La2Rh4FeNiB2 [I4/mmm]
functional: v2-sregTM
net magnetic moment: 0.2 μB per atom